Computed values

LaAlSe$_2$ [Cm, monoclinic], at 3 GPa; GW (G0W0 from r²SCAN); median energy of the optical transitions 4.766 eV